With r2SCAN, we obtain for the (11-20) facet of Pb₃SSeTe in P3m1, no. 156 (10.9 Å thick film) a conduction band minimum below the vacuum level of 3.87 eV.